DFT results

Crystal & Space group & System & Theory & Surface energy [J/m²] \\
\hline
LiCdBO3 & P-1 & (110) surface, 4.4 Å film & SevenNet-0 (machine-learned potential) & 0.6 \\